Al2O3 on the As-terminated (001) face of GaAs, As dangling bond (backed by two Ga and one As) (charge -1; 1.2 Å into the GaAs from the interface; nearest its centre are As at 0.0 Å, Ga at 2.5 Å and As at 2.5 Å) in a stack
functional: PBEsol on HSE06 geometries
remark: atoms' shifts narrowly missed their lab check; one small model of the interface
defect-induced initial-state As 3d core-level shift for one atom 0.0 Å from the defect center: -0.98 eV
defect-induced Ga 2p core-level binding energy shift (initial-state approximation, single atom at 2.5 Å from the defect centre, lower-valued of 2 groups there): -0.45 eV
initial-state Ga 2p core-level shift (CLS) in binding energy due to the defect for a single atom at 2.5 Å from its centre (higher in value of 2 inequivalent sites there): -0.35 eV
defect-induced initial-state As 3d core-level shift for one atom 2.5 Å from the defect center: -0.48 eV
defect-induced initial-state Al 2p core-level shift for one atom 3.0 Å from the defect center: -0.32 eV
defect-induced O 1s core-level binding energy shift (initial-state approximation, single atom at 3.3 Å from the defect centre, lower-valued of 2 groups there): -0.43 eV